crystal	symmetry	functional	ω$_{max}$(Γ) without LO-TO splitting [cm^-1]
1T-TiTe$_{2}$	#164	r²SCAN+D4	266